Calculated properties

Q: What does r²SCAN+rVV10 give for Cl/Ir(100) with 13.6 Cl atoms nm⁻² adsorbed on the originally clean surface (1.18 nm² slab cell) (remark: a rebuilt layer, which a real surface needn't reach)?
A: The mean QTAIM (Bader) atomic charge of added Cl bonded to 2 Ir is -0.33 e and the d_Cl-Ir (avg.), added Cl bound to 2 Ir is 2.391 Å.